We ran PBE0-D3(BJ)//ωB97X-D3(BJ) on the gas-phase dissociative ionization e⁻ + GeCl2(OEt) → GeCl2⁺ + OEt + 2 e⁻ (remark: not checked against measurements; a structure keeps a stray imaginary mode) and found that its 0 K thermochemical threshold energy is 11.64 eV. When an interstitial Co atom (Co_i) in FeSi-type ruthenium monosilicide is calculated with DFT-HSE06 (remark: an unsure finite-size correction; a lower state may be missing; a charge may not be stable; this method missed its lab check on levels), the emission linewidth at 300 K for hole capture by the 0 charge state is 0.21 eV. When AlMe2Cl adsorbed on bare monoclinic ZrO2(001) (coverage 0.93 per nm², reacted: split into AlC2H6 (on O) and Cl (on Zr), 1 Al-Cl bond opened) is calculated with HSE06-D3//r2SCAN+rVV10 (remark: not checked against measurements; counts from the monomer, though the vapour can be largely dimers; the surface is metastable, as it has a lower form; other products may be lower), the reactive adsorption energy from the gas (negative if exothermic) is -4.28 eV. We ran HSE06 at r2SCAN's lattice on a H–Te defect pair (H_i–Te_Si) in Si (silicon) (charge +1, C3v symmetry, local vibrational mode: the highest of 2, mainly a stretch of Si-H) and found that its harmonic frequency calculated in the 64-atom host supercell with one k-point is 1915 cm^-1. When an O atom (bonded to 1 In and 2 Ga; 3.99 Å from the defect) at interstitial H (charge -1; as a hydroxyl; nearest metals Ga at 2.3 Å, In at 2.5 Å, Ga at 2.6 Å, In at 2.8 Å and Ga at 2.9 Å) in amorphous 1:2:1 indium-gallium-zinc oxide is calculated with HSE06 on r2SCAN geometries (remark: such values missed their lab check; a learned potential made the glass; it may ionize in a larger cell; metals trap two of the electrons, and in HSE06 such forms are almost never as stable as charge +1; includes a lasting rearrangement of the glass), the ¹⁷O NMR quadrupolar coupling parameter C_Q is 4.36 MHz. We ran r2SCAN with semicore states on an O atom (bonded to 1 In and 2 Ga at 1.80 to 2.27 Å) in amorphous 2:1:1 indium-gallium-zinc oxide (pristine structure from quench run 5) (remark: such values missed their lab check; a learned potential made the glass; the sign means little, as η is near 1) and found that its ¹⁷O NMR quadrupolar coupling parameter C_Q is 3.63 MHz. We ran HSE06 on r2SCAN geometries on 3C-SiC (F-43m) with P on 3.12% of the Si sites (1.5×10²¹ cm⁻³) (periodic array of neutral dopants, at the undoped r2SCAN lattice, no spin-orbit coupling) (remark: this method missed its lab check) and found that its E_F − E_VBM is 2.832 eV, its electron optical mass is 0.363 mₑ and its Drude plasma frequency is 2.40 eV. We ran PBEsol ΔSCF on r2SCAN+rVV10 geometries on a Si atom (in C7H18NSi, which has no bond to the surface; bonded to N and 3 C) of reacted trimethyl(pyrrolidino)silane (turned into C7H18NSi (with H from the slab, with no bond to the surface)) on amorphous SiO2 with 4.1 OH per nm² (coverage 0.69 per nm²) (remark: its lab check passed, but had no case like this; one small patch, and a learned potential made the glass; the surface is metastable, as it has a lower form; other products may be lower) and found that its Si 2p3/2 core-electron binding energy (CEBE) from the adsorbate-free substrate's vacuum level on a scale anchored to one measured line is 106.98 eV and its Si 2p3/2 binding energy shift relative to the substrate peak is -1.61 eV. When SrPdIn4 (space group No. 63) (r2SCAN-optimized geometry with lattice parameters a < c < b) is calculated with r2SCAN + SOC, the ⟨v_F⟩ is 8.53 ×10⁵ m/s. When an O atom (bonded to 2 In and 2 Ga; 3.51 Å from the defect) at interstitial H (charge +1; as a hydroxyl; nearest metals In at 2.7 Å, In at 2.7 Å, In at 2.8 Å, In at 3.0 Å and In at 3.1 Å) in amorphous In-Ga-Zn oxide (In:Ga:Zn = 4:1:1) is calculated with HSE06 on r2SCAN geometries (remark: such values missed their lab check; a learned potential made the glass; the structure isn't a minimum in HSE06; includes a lasting rearrangement of the glass), the ¹⁷O NMR quadrupolar coupling parameter C_Q is -1.90 MHz. When the gas-phase dissociation P(OEt)3 → P(OEt)2 + OEt is calculated with PBE0-D3(BJ)//ωB97X-D3(BJ) (remark: not checked against measurements; a structure keeps a stray imaginary mode), the D_0 is 3.69 eV. We ran r2SCAN+rVV10 on Mg-substituted polar orthorhombic HfO2 with Mg on 3.12% of cation sites and 1.56% of the O sites vacant to compensate it (Hf31MgO63 SQS (one configuration), (001) film, in-plane strain +3% biaxial, single domain, long axis labelled 1, polarization axis labelled 3 with its sense taken from the fluorite parent) (remark: not checked against measurements) and found that its out-of-plane d33,f of a substrate-clamped film is -7.38 pm/V. When the aqueous cleavage of the Si-O bond of Si-OH at a corner of the cube Si8O12, whose other corners bear H (a cluster model of SiO2) by HF (3 further explicit waters, etchant at 1 mol/L, associative path) is calculated with ωB97M-V/C-PCM//B3LYP-D4 (remark: this method missed its lab check), the complexation free energy at 25 °C (reactant complex minus separated reactants) is 26.7 kJ mol⁻¹, the G_rel of the intermediate (adduct, 25 °C, separated reactants as reference) is 12.4 kJ mol⁻¹, the free energy of the second transition state (Si–O bond breaking) relative to the isolated reactants at 25 °C is 47.8 kJ mol⁻¹ and the G(product complex) − G(separated reactants) at 25 °C is 20.4 kJ mol⁻¹. When an O atom (bonded to 2 In and 2 Ga; 3.82 Å from the defect) at interstitial H (charge -1; as a hydroxyl; nearest metals In at 2.6 Å, In at 2.7 Å, Ga at 2.8 Å, In at 2.8 Å and In at 3.0 Å) in amorphous InGaZnO4 (cooled at 270 K/ps) is calculated with DFT-r2SCAN (remark: not checked against measurements; a learned potential made the glass; metals trap two of the electrons, and in HSE06 such forms are almost never as stable as charge +1; includes a lasting rearrangement of the glass; without the cell's charged background, about 0.2 eV higher per unit of positive charge; with the core hole its sign may differ), the initial-state oxygen 1s core-electron binding energy minus its mean value in the film without defects is 0.32 eV and the initial-state ΔBE(O 1s) vs. the same atom without the defect is -0.03 eV. We ran B2GP-PLYP-D3(BJ)//ωB97X-D3(BJ) on the gas-phase dissociative ionization e⁻ + Ir(C5Me5)(cod) → Ir(C5Me5) + cod⁺ + 2 e⁻ (cod: 1,5-cyclooctadiene) (remark: not checked against measurements; a ground state's spin is unsure) and found that its 0 K thermochemical threshold energy is 14.13 eV. We ran LAK on r2SCAN geometries on a Zn atom (bonded to 4 O at 1.95 to 2.04 Å) in amorphous 4:2:3 indium-gallium-zinc oxide (pristine structure from quench run 5) (remark: such values missed their lab check; a learned potential made the glass) and found that its zinc-67 quadrupolar coupling C_Q is 16.5 MHz. When a single Cu adatom on the Ta(110) surface whose outermost layer is one-quarter Sn is calculated with transition-state theory on PBEsol with r2SCAN+rVV10's prefactor (remark: not checked against measurements; the added element's arrangement is assumed; the prefactor is assumed, and may be tenfold off), the surface exchange rate per path for the adatom at 25 °C is 6.8e-07 s⁻¹, the surface exchange rate per path for the adatom at 100 °C is 0.0035 s⁻¹, the surface exchange rate per path for the adatom at 250 °C is 60 s⁻¹ and the surface exchange rate per path for the adatom at 400 °C is 13000 s⁻¹. When Co(CO)3(NO)(ads) → Co(CO)3(ads) + NO(ads) on CoSi2(111) with Si termination is calculated with r2SCAN+rVV10//rev-vdW-DF2 (remark: the same calculation in rev-vdW-DF2 missed its lab check; the path may rise further; only an estimate, as no saddle converged), the barrier height from the adsorbed reactant to the transition state is 0.41 eV and the apparent activation energy relative to the gas-phase reactant is -0.05 eV. When Cl2 adsorbed on amorphous Si3N4 with 4.3 NH2 and 4.3 NH per nm² (coverage 0.86 per nm², intact) is calculated with r2SCAN+rVV10 (remark: one small patch, and a learned potential made the glass; the surface is metastable, as it has a lower form), the q_ads (Bader, net) is -0.41 e and the E_vac(after adsorption) − E_vac(before adsorption) is 0.88 eV. We ran DFT-PBEsol on Mg-Ge co-doped wurtzite AlN with 25% Mg and 25% Ge on the cation sites (zero pressure, one Al24Mg12Ge12N48 SQS, single-domain state) (remark: not checked against measurements) and found that its piezoelectric modulus e33 is 1.31 C m⁻², its piezoelectric modulus e31 is -0.55 C m⁻², its piezoelectric modulus e15 is -0.34 C m⁻² and its effective thin-film piezoelectric coefficient e31,f is -0.96 C m⁻². We ran rev-vdW-DF2 on Co/Si-terminated CoSi(100) with one Co atom 0.9 Å below the surface replaced by S (S displaced from the lattice site after relaxation) (remark: this method missed its lab check on pure metals; the clean slab may be magnetic; metastable, as the impurity lies lower away from the site) and found that its E_sub (S vs. H2S(g) − H2(g), Co vs. FM solid Co) is 0.08 eV. We ran RPBE on rescaled r2SCAN geometries on an isolated 1.12 nm thick (10-10) slab of MoP (molybdenum phosphide) (space group No. 187) (8 atomic planes, different top and bottom terminations (top: P), ordered array of 9.7 F adatoms per nm² on the upper surface) and found that its DOS(E_F) normalised by the number of atoms in the conductor is 0.584 states/(eV atom). We ran ωB97X-D3(BJ) on the activated complex in the gas-phase protolytic reaction between AlH(CH3)2 and N2H4 that yields Al(NH2NH)(CH3)2 and H2 (reaction path with spin multiplicity 1) and found that its magnitude of ν_imag is 1247 cm^-1, its Al···H separation in the additional bonding contact between the reactants is 1.80 Å, its Mayer bond order (MBO) of the additional Al–H bond linking the reactants is 0.23 and its Hirshfeld fragment charge (first reactant) is 0.01 e. We ran DFT-PBEsol on wurtzite ZnO with 8.33% Sr on the cation sublattice (fully relaxed Zn44Sr4O48 supercell, one special quasi-random structure) (remark: not checked against measurements) and found that its longitudinal sound velocity v_33^D is 6.02 km s⁻¹. We ran r2SCAN-D4/SMD//B3LYP-D4 on the Si-N cleavage reaction in the SiN_x wet etch by aqueous HCl (model cluster Si(NH2)3-NHSiH3) (3 more waters included explicitly, 1 mol dm⁻³ etchant with its components already associated, proceeds associatively) (remark: this method missed its lab check; probably overstates the barrier, as another protonated group would leave first; ωB97M-V's Si-N barriers are far below those from measured etch rates) and found that its Δ‡G at 25 °C (greatest increase from the reactants or any preceding local minimum, counting those off the path) is 140.0 kJ mol⁻¹ and its lg(k/s⁻¹) per bond from Eyring theory at 25 °C and c(preassociated etchant) = 1 mol/L is -11.7. When the vapor-phase conversion of Co(CO)2(NO) into Co(C2H5)I(CO)2(NO) via CH3CH2I oxidative addition is calculated with ωB97X-D3(BJ) (remark: spin-contaminated; the path may end in a higher isomer of the product), the Hirshfeld charge on Co in the product is 0.03 e. When the gas-phase reaction Ta(nBu)Cl4 → TaHCl4 + C4H8 (C4H8: 1-butene) is calculated with transition-state theory on ωB97M(2)//PBE0-D3(BJ) (remark: not checked against measurements; the saddle lies below the separated products), the log10[k∞(200 °C)/s⁻¹] is 3.1, the log10[k∞(300 °C)/s⁻¹] is 4.9 and the log10[k∞(400 °C)/s⁻¹] is 6.1. When the reaction Mo((CH3)3CN)2(N(CH3)2)2(g) + 2 NH3(g) → Mo(s) + 3 HN(CH3)2(g) + 3 CH3NCH2(g) is calculated with ωB97M(2) with measured sublimation enthalpies (remark: the same calculation in ωB97M-V missed its lab check), the reaction enthalpy ΔH at T = 298 K is 4.07 eV. We ran r2SCAN+rVV10 on the ligand transfer O* + Hhfac → O-H* + hfac*, which hands hfac to a top Hf atom (originally bonded to 6 O) on clean monoclinic HfO2(-111) surface (1.31 nm^2 surface supercell) and found that its ZPE contribution to the adsorption energy of the unreacted adsorbed state is -0.01 eV and its difference in zero-point vibrational energy between the product and the separated reactants is 0.00 eV. We ran HSE06 (partly with r2SCAN force constants) + T-matrix and Boltzmann transport on C on B's site in BN (space group F-43m) (charge -1, C relaxed off the site, no free-carrier scattering, 1e20 defects/cm³) (remark: the same calculation in r2SCAN missed its lab check on dopants that give free carriers; the defect's scattering is probably a little low) and found that its lattice thermal conductivity reduction at 300 K is 45 % and its additional thermal resistivity at 300 K is 0.89 m K/kW. We ran DFT-HSE06 on the Σ = 3 [1-10] (55-7)//(-1-13) asymmetrical tilt boundary in NaCl-type MgO (remark: from thin grains and few k-points, so it can be tenths of an eV off; the two grains' band edges are offset, which narrows the gap) and found that its computed bandgap is 4.48 eV, its highest filled level measured from the bulk valence band maximum is 0.23 eV and its lowest empty level relative to the bulk CBM is -1.45 eV. We ran r2SCAN with HSE06 band edges on Ta on the Al site (Ta_Al) in AlN (aluminum nitride) (remark: such peaks were too low in GaN) and found that its emission maximum assuming radiative hole capture by a center of charge +1 is 2.62 eV.